Computed values

With GGA-PBE, we obtain for N replacing O (N_O) in ordered Mg0.5Zn0.5O [#166] (1-in-14 replacement) a cell length a of 3.049 Å, a c lattice constant of 14.81 Å, an average distance from the dopant site to its 6 nearest neighbors of 2.136 Å and a lattice volume change on a per-atom basis of 0.497 %.

With GGA-PBE, we obtain for the (110) surface of Ge4NbTi [#22] (4.4 Å thick film) a specific surface energy of 1.59 J/m².

Calculations on Cu replacing Cd (Cu_Cd) in cadmium aluminate [#141] (1-in-4 replacement) with RPBE yield a total magnetization of the cell of 1 Bohr magnetons and a max. atomic spin moment ms of 0.594 Bohr magnetons.

With MACE-MPA-0 (machine-learned potential), we obtain for the (11-20) surface of MgHgZn2O4 [P3m1] (6.7 Å film) a specific surface energy of 0.66 J/m².

With RPBE+D3, we obtain for a neutral As vacancy (V_As) in a sheet of boron arsenide (cell size N_atoms = 32) a total magnetization of the cell of 1 Bohr magnetons and a max. atomic spin moment ms of 0.922 Bohr magnetons.

Calculations on the (100) surface of AlB2N2P [Imm2] (5.1 Å film) with PBE+D3 yield a theoretical smallest valence-to-conduction band gap at the same k-point of 0.876 eV.

With GGA-PBEsol, we obtain for a (101) film of Th2Ag (about 9 Å thick, with Au for the outermost Ag) a theoretical bandgap energy of 0.00 eV.

Calculations on the (100) surface of CaPd2Si2 [#139] (4.2 Å thick film) with LDA (remark: doubtful) yield a DOS within ~0.2 eV of EF of 0.667 states/eV per atom.

With HSE06@PBE, we obtain for AlB3Ga2N6 [#8] a theoretical bandgap energy of 4.29 eV.

Calculations on CdTe3Zn2 [#156] with bond-order (force field) yield a cell volume per atom of 29.5 Å³ per atom.

With r²SCAN, we obtain for P replacing C (P_C) in CHfNZr [#160] (1-in-7 replacement) a cell length a of 3.296 Å, a c lattice constant of 16.14 Å, an average distance from the dopant site to its 6 nearest neighbors of 2.464 Å and a lattice volume change on a per-atom basis of 3.080 %.

Calculations on Hf replacing Nb (Hf_Nb) in MoNb2W2 [#139] (25% Hf doping) with GGA-PBEsol yield a DOS within ~0.4 eV of EF of 0.626 states/eV per atom.

Calculations on Hg2Mg2S3Se [#42] with PBEsol+D3(BJ) yield a directional harmonic mean hole mass ⟨1/mh*⟩⁻¹ of 0.331 mₑ and an energy of mixing ΔE_mix (reference states: MgHgS2 and MgHgSe2, both in space group P-4m2) of 2.325 meV per atom.

Calculations on P substituting for C (site 3 of 4) in Si2CGe [P3m1] (1 in 12) with r²SCAN yield a substitution energy E_sub of -0.55 eV.

With LDA, we obtain for a neutral N vacancy (V_N) (next to 2 Mo and 4 W) in ordered W0.5Mo0.5N [#25] (cell size N_atoms = 32) a mean outward relaxation of the nearest neighbours around the defect of -0.020 Å and a largest host-atom relaxation distance of 0.053 Å.

With GGA-PBE, we obtain for the (11-20) surface of CoRh [#166] (7.9 Å thick film) a workfunction of 4.39 eV.

Calculations on a freestanding sheet of ordered BiBr1.5I1.5 [#8] (1L) with GGA-PBE (remark: doubtful) yield an ionization potential of 6.56 eV.

With GGA-PBE, we obtain for a neutral F vacancy (V_F) (7-fold site) in CaF2HfO2 [#160] (24-atom host supercell, chemical potentials taken from the elemental phases) (remark: doubtful: it includes the strain energy of another functional's geometry) a ΔEf of 6.53 eV.

Calculations on the (100) surface of FeB-type titanium monosilicide [#62] (13.1 Å thick film) with GGA-PBE yield a workfunction of 2.95 eV.

Calculations on SiC [P63/mmc] with PBE+D3 yield a DOS within ~0.2 eV of EF of 0.114 states/eV per atom.

Calculations on the (10-10) surface of CdNiSn2 [#164] (7.3 Å thick film) with GGA-PBE (remark: doubtful: it includes the strain energy of another functional's geometry) yield a specific surface energy of 0.66 J/m².

Calculations on a neutral Mo antisite on the W site (Mo_W) in ordered W0.5Mo0.5Se2 [#187] (24-atom supercell at +3% equibiaxial strain parallel to (0001), pure elements as reservoirs) with GGA-PBE (remark: doubtful: it includes the strain energy of another functional's geometry) yield a ΔEf of -0.42 eV.

Calculations on C4Ge2Si5Sn [#156] with LDA yield a DOS within ~0.4 eV of EF of 0.164 states/eV per atom.

Calculations on 1T-platinum diselenide with SevenNet-l3i5 (machine-learned potential) (remark: doubtful: it includes the strain energy of another functional's geometry) yield a ΔHf of -0.36 eV atom⁻¹.